PBEsol run on Pt2GeSi in Pmn21, biaxially strained by +1% in the (010) plane finished: electronic density of states at the Fermi level N(EF) = 0.233 states/eV per atom, strain energy Es = 2.452 meV atom⁻¹, average in-plane normal stress (+ tensile, − compressive) = 2.294 GPa
PBE+D3(BJ) run on WTaS2Se2 in P3m1 finished: electronic density of states at the Fermi level N(EF) = 0.486 states/eV per atom
r²SCAN+rVV10 run on NbMoSe3S in P3m1, biaxially strained by -1.5% in the (0001) plane finished: electronic density of states at the Fermi level N(EF) = 0.465 states/eV per atom
r²SCAN+SOC run on SrSc2NbO6 in R32, 1.5 GPa finished: electronic density of states at the Fermi level N(EF) = 0.532 states/eV per atom
PBE run on TiTe2 in P63/mmc, lattice parameters set to MoTe2 values finished: electronic density of states at the Fermi level N(EF) = 0.663 states/eV per atom
LDA run on Mn6IrPt in P-6m2, +1.5% biaxial strain parallel to (0001), zero out-of-plane strain finished: electronic density of states at the Fermi level N(EF) = 0.731 states/eV per atom
PBE run on Ta2NbSi6 in C222, -1.5% biaxial strain in the (001) plane finished: electronic density of states at the Fermi level N(EF) = 0.376 states/eV per atom, strain energy Es = 8.943 meV atom⁻¹, average in-plane normal stress (+ tensile, − compressive) = -6.581 GPa
LDA run on rock-salt CdTe in Fm-3m, +1% biaxial strain parallel to (001), zero out-of-plane strain (remark: doubtful) finished: electronic density of states at the Fermi level N(EF) = 0.522 states/eV per atom
LDA run on CoSi2 in I4/mmm finished: electronic density of states at the Fermi level N(EF) = 0.286 states/eV per atom, mean carrier speed at the Fermi energy = 6.872 10⁵ m/s, Voigt–Reuss–Hill shear modulus = 84.90 GPa, VRH Young's modulus = 223.0 GPa, E − E_fluorite = 366.6 meV atom⁻¹, polycrystalline Poisson's ratio ν (Hill average) = 0.313; vs expt.: CoSi2 (Fm-3m): Young's modulus 160 GPa
PBEsol run on PbGe in F-43m, 4 GPa finished: electronic density of states at the Fermi level N(EF) = 0.133 states/eV per atom
rVV10 run on RuBN2 in P-6m2, lattice parameters set to FeBN2 values finished: electronic density of states at the Fermi level N(EF) = 0.190 states/eV per atom, mean carrier speed at the Fermi energy = 7.155 10⁵ m/s
MS2 run on WTiO4 in Cmmm, uniaxial strain ε = +2.25% along [001] finished: electronic density of states at the Fermi level N(EF) = 0.590 states/eV per atom